Calculated properties

* K4FeP2S8 [P-1]: r2SCAN+rVV10 shifted to the HSE06 gap threshold energy for direct absorption of 1 per micrometer 3.66 eV, calculated onset energy in excess of the band gap Eg 0.55 eV, threshold energy for direct absorption of 10 per micrometer 4.49 eV, linear absorption coefficient (direct transitions, 589 nm) 0.00 per μm, photovoltaic efficiency limit of a 0.5 μm film from direct optical transitions 0.5 %
* Cs4Sr3F10 [I4/mmm]: r2SCAN shifted to the HSE06 gap threshold energy for direct absorption of 1 per micrometer 8.07 eV, calculated onset energy in excess of the band gap Eg 0.13 eV, threshold energy for direct absorption of 10 per micrometer 9.23 eV, linear absorption coefficient (direct transitions, 589 nm) 0.00 per μm, photovoltaic efficiency limit of a 0.5 μm film from direct optical transitions 0.0 %
* TlBF4 [Pnma]: r2SCAN shifted to the HSE06 gap threshold energy for direct absorption of 1 per micrometer 6.97 eV, calculated onset energy in excess of the band gap Eg 0.11 eV, threshold energy for direct absorption of 10 per micrometer 7.12 eV, linear absorption coefficient (direct transitions, 589 nm) 0.00 per μm, photovoltaic efficiency limit of a 0.5 μm film from direct optical transitions 0.0 %
* Ca5MgCl12 [C2/m]: r2SCAN+rVV10 shifted to the HSE06 gap threshold energy for direct absorption of 1 per micrometer 6.93 eV, calculated onset energy in excess of the band gap Eg 0.22 eV, threshold energy for direct absorption of 10 per micrometer 7.39 eV, linear absorption coefficient (direct transitions, 589 nm) 0.00 per μm, photovoltaic efficiency limit of a 0.5 μm film from direct optical transitions 0.0 %
* La2CoInO6 [P21/c]: r2SCAN+U shifted to the HSE06 gap threshold energy for direct absorption of 1 per micrometer 4.10 eV, calculated onset energy in excess of the band gap Eg 0.31 eV, threshold energy for direct absorption of 10 per micrometer 4.41 eV, linear absorption coefficient (direct transitions, 589 nm) 0.00 per μm, photovoltaic efficiency limit of a 0.5 μm film from direct optical transitions 0.0 %
* Ba3PbBr4F4 [P4mm]: r2SCAN+rVV10 shifted to the HSE06 gap threshold energy for direct absorption of 1 per micrometer 4.97 eV, calculated onset energy in excess of the band gap Eg 0.08 eV, threshold energy for direct absorption of 10 per micrometer 5.40 eV, linear absorption coefficient (direct transitions, 589 nm) 0.00 per μm, photovoltaic efficiency limit of a 0.5 μm film from direct optical transitions 0.0 %
* Sr2CaBr6 [P42/mnm]: r2SCAN+rVV10 shifted to the HSE06 gap threshold energy for direct absorption of 1 per micrometer 5.99 eV, calculated onset energy in excess of the band gap Eg 0.30 eV, threshold energy for direct absorption of 10 per micrometer 6.64 eV, linear absorption coefficient (direct transitions, 589 nm) 0.00 per μm, photovoltaic efficiency limit of a 0.5 μm film from direct optical transitions 0.0 %
* C16H12O5S [P-1]: r2SCAN+rVV10 shifted to the HSE06 gap threshold energy for direct absorption of 1 per micrometer 3.55 eV, calculated onset energy in excess of the band gap Eg 0.02 eV, threshold energy for direct absorption of 10 per micrometer 4.15 eV, linear absorption coefficient (direct transitions, 589 nm) 0.00 per μm, photovoltaic efficiency limit of a 0.5 μm film from direct optical transitions 1.0 %
* RbPaWO6 [Imma]: r2SCAN shifted to the HSE06 gap threshold energy for direct absorption of 1 per micrometer 3.98 eV, calculated onset energy in excess of the band gap Eg 0.61 eV, threshold energy for direct absorption of 10 per micrometer 4.31 eV, linear absorption coefficient (direct transitions, 589 nm) 0.00 per μm, photovoltaic efficiency limit of a 0.5 μm film from direct optical transitions 0.4 %
* B3AsO6 [C2/c]: r2SCAN shifted to the HSE06 gap threshold energy for direct absorption of 1 per micrometer 6.18 eV, calculated onset energy in excess of the band gap Eg 0.47 eV, threshold energy for direct absorption of 10 per micrometer 6.33 eV, linear absorption coefficient (direct transitions, 589 nm) 0.00 per μm, photovoltaic efficiency limit of a 0.5 μm film from direct optical transitions 0.0 %
* C14H14BrNO5 [P21]: r2SCAN+rVV10 shifted to the HSE06 gap threshold energy for direct absorption of 1 per micrometer 4.24 eV, calculated onset energy in excess of the band gap Eg 1.32 eV, threshold energy for direct absorption of 10 per micrometer 4.44 eV, linear absorption coefficient (direct transitions, 589 nm) 0.00 per μm, photovoltaic efficiency limit of a 0.5 μm film from direct optical transitions 0.5 %
* KTl2PaF8 [I-4m2]: r2SCAN shifted to the HSE06 gap threshold energy for direct absorption of 1 per micrometer 4.60 eV, calculated onset energy in excess of the band gap Eg 0.04 eV, threshold energy for direct absorption of 10 per micrometer 4.65 eV, linear absorption coefficient (direct transitions, 589 nm) 0.00 per μm, photovoltaic efficiency limit of a 0.5 μm film from direct optical transitions 0.0 %
* CsSrRhF6 [Imma]: r2SCAN shifted to the HSE06 gap threshold energy for direct absorption of 1 per micrometer 3.93 eV, calculated onset energy in excess of the band gap Eg 0.59 eV, threshold energy for direct absorption of 10 per micrometer 3.99 eV, linear absorption coefficient (direct transitions, 589 nm) 0.00 per μm, photovoltaic efficiency limit of a 0.5 μm film from direct optical transitions 0.5 %
* Rb2NaAmF6 [I4/m]: r2SCAN shifted to the HSE06 gap threshold energy for direct absorption of 1 per micrometer 7.61 eV, calculated onset energy in excess of the band gap Eg 4.00 eV, threshold energy for direct absorption of 10 per micrometer 7.70 eV, linear absorption coefficient (direct transitions, 589 nm) 0.00 per μm, photovoltaic efficiency limit of a 0.5 μm film from direct optical transitions 0.1 %
* Ca3Co2Si4O14 [Cm]: r2SCAN+U shifted to the HSE06 gap threshold energy for direct absorption of 1 per micrometer 3.39 eV, calculated onset energy in excess of the band gap Eg 0.05 eV, threshold energy for direct absorption of 10 per micrometer 4.07 eV, linear absorption coefficient (direct transitions, 589 nm) 0.00 per μm, photovoltaic efficiency limit of a 0.5 μm film from direct optical transitions 1.7 %
* NaLi2AsBr6 [R3]: r2SCAN+rVV10 shifted to the HSE06 gap threshold energy for direct absorption of 1 per micrometer 3.91 eV, calculated onset energy in excess of the band gap Eg 0.02 eV, threshold energy for direct absorption of 10 per micrometer 3.94 eV, linear absorption coefficient (direct transitions, 589 nm) 0.00 per μm, photovoltaic efficiency limit of a 0.5 μm film from direct optical transitions 0.1 %
* BeSeO3 [Pbca]: r2SCAN shifted to the HSE06 gap threshold energy for direct absorption of 1 per micrometer 6.39 eV, calculated onset energy in excess of the band gap Eg 0.21 eV, threshold energy for direct absorption of 10 per micrometer 6.62 eV, linear absorption coefficient (direct transitions, 589 nm) 0.00 per μm, photovoltaic efficiency limit of a 0.5 μm film from direct optical transitions 0.0 %
* KPt3AlO8 [Cm]: r2SCAN shifted to the HSE06 gap threshold energy for direct absorption of 1 per micrometer 3.09 eV, calculated onset energy in excess of the band gap Eg 0.10 eV, threshold energy for direct absorption of 10 per micrometer 3.58 eV, linear absorption coefficient (direct transitions, 589 nm) 0.00 per μm, photovoltaic efficiency limit of a 0.5 μm film from direct optical transitions 3.4 %
* Sr6TeSe2S3 [C2/m]: r2SCAN+rVV10 shifted to the HSE06 gap threshold energy for direct absorption of 1 per micrometer 3.41 eV, calculated onset energy in excess of the band gap Eg 0.70 eV, threshold energy for direct absorption of 10 per micrometer 3.70 eV, linear absorption coefficient (direct transitions, 589 nm) 0.00 per μm, photovoltaic efficiency limit of a 0.5 μm film from direct optical transitions 3.4 %
* C6H6AgNO4 [P21/c]: r2SCAN+rVV10 shifted to the HSE06 gap threshold energy for direct absorption of 1 per micrometer 3.41 eV, calculated onset energy in excess of the band gap Eg 0.27 eV, threshold energy for direct absorption of 10 per micrometer 4.08 eV, linear absorption coefficient (direct transitions, 589 nm) 0.00 per μm, photovoltaic efficiency limit of a 0.5 μm film from direct optical transitions 1.7 %
* BaZrSi2O7 [C2]: r2SCAN shifted to the HSE06 gap threshold energy for direct absorption of 1 per micrometer 6.30 eV, calculated onset energy in excess of the band gap Eg 0.21 eV, threshold energy for direct absorption of 10 per micrometer 6.49 eV, linear absorption coefficient (direct transitions, 589 nm) 0.00 per μm, photovoltaic efficiency limit of a 0.5 μm film from direct optical transitions 0.0 %
* CsRbHgCl4 [P21/m]: r2SCAN+rVV10 shifted to the HSE06 gap threshold energy for direct absorption of 1 per micrometer 4.13 eV, calculated onset energy in excess of the band gap Eg 0.03 eV, threshold energy for direct absorption of 10 per micrometer 4.63 eV, linear absorption coefficient (direct transitions, 589 nm) 0.00 per μm, photovoltaic efficiency limit of a 0.5 μm film from direct optical transitions 0.0 %
* VO(SeO3)·H2O [P-1]: r2SCAN+U+rVV10 shifted to the HSE06 gap threshold energy for direct absorption of 1 per micrometer 3.87 eV, calculated onset energy in excess of the band gap Eg 0.13 eV, threshold energy for direct absorption of 10 per micrometer 5.48 eV, linear absorption coefficient (direct transitions, 589 nm) 0.00 per μm, photovoltaic efficiency limit of a 0.5 μm film from direct optical transitions 0.2 %
* KNaCoBr4 [P21/m]: r2SCAN+U+rVV10 shifted to the HSE06 gap threshold energy for direct absorption of 1 per micrometer 4.33 eV, calculated onset energy in excess of the band gap Eg 0.08 eV, threshold energy for direct absorption of 10 per micrometer 4.54 eV, linear absorption coefficient (direct transitions, 589 nm) 0.00 per μm, photovoltaic efficiency limit of a 0.5 μm film from direct optical transitions 0.0 %
* K3PtIn3O8 [R-3m]: r2SCAN shifted to the HSE06 gap threshold energy for direct absorption of 1 per micrometer 4.14 eV, calculated onset energy in excess of the band gap Eg 0.51 eV, threshold energy for direct absorption of 10 per micrometer 4.95 eV, linear absorption coefficient (direct transitions, 589 nm) 0.00 per μm, photovoltaic efficiency limit of a 0.5 μm film from direct optical transitions 0.1 %
* CsTlPb2Br6 [R3]: r2SCAN+rVV10 shifted to the HSE06 gap threshold energy for direct absorption of 1 per micrometer 2.96 eV, calculated onset energy in excess of the band gap Eg 0.03 eV, threshold energy for direct absorption of 10 per micrometer 3.50 eV, linear absorption coefficient (direct transitions, 589 nm) 0.00 per μm, photovoltaic efficiency limit of a 0.5 μm film from direct optical transitions 4.8 %
* CaAl2F8 [C2/c]: r2SCAN shifted to the HSE06 gap threshold energy for direct absorption of 1 per micrometer 9.98 eV, calculated onset energy in excess of the band gap Eg 0.20 eV, threshold energy for direct absorption of 10 per micrometer 10.90 eV, linear absorption coefficient (direct transitions, 589 nm) 0.00 per μm, photovoltaic efficiency limit of a 0.5 μm film from direct optical transitions 0.0 %
* Cs2HgIBr3 [P21/m]: r2SCAN+rVV10 shifted to the HSE06 gap threshold energy for direct absorption of 1 per micrometer 3.39 eV, calculated onset energy in excess of the band gap Eg 0.04 eV, threshold energy for direct absorption of 10 per micrometer 3.81 eV, linear absorption coefficient (direct transitions, 589 nm) 0.00 per μm, photovoltaic efficiency limit of a 0.5 μm film from direct optical transitions 1.8 %
* C3H7NO2 [P212121]: r2SCAN+rVV10 shifted to the HSE06 gap threshold energy for direct absorption of 1 per micrometer 7.12 eV, calculated onset energy in excess of the band gap Eg 0.09 eV, threshold energy for direct absorption of 10 per micrometer 7.34 eV, linear absorption coefficient (direct transitions, 589 nm) 0.00 per μm, photovoltaic efficiency limit of a 0.5 μm film from direct optical transitions 0.0 %
* Ba2Si3O8 [P21]: r2SCAN shifted to the HSE06 gap threshold energy for direct absorption of 1 per micrometer 6.94 eV, calculated onset energy in excess of the band gap Eg 0.66 eV, threshold energy for direct absorption of 10 per micrometer 7.80 eV, linear absorption coefficient (direct transitions, 589 nm) 0.00 per μm, photovoltaic efficiency limit of a 0.5 μm film from direct optical transitions 0.0 %
* AgBiF4 [I41md]: r2SCAN shifted to the HSE06 gap threshold energy for direct absorption of 1 per micrometer 4.93 eV, calculated onset energy in excess of the band gap Eg 0.15 eV, threshold energy for direct absorption of 10 per micrometer 5.44 eV, linear absorption coefficient (direct transitions, 589 nm) 0.00 per μm, photovoltaic efficiency limit of a 0.5 μm film from direct optical transitions 0.0 %
* Sr2DyNbO6 [P21/c]: r2SCAN shifted to the HSE06 gap (remark: 4f levels left out) threshold energy for direct absorption of 1 per micrometer 5.06 eV, calculated onset energy in excess of the band gap Eg 0.18 eV, threshold energy for direct absorption of 10 per micrometer 5.22 eV, linear absorption coefficient (direct transitions, 589 nm) 0.00 per μm, photovoltaic efficiency limit of a 0.5 μm film from direct optical transitions 0.0 %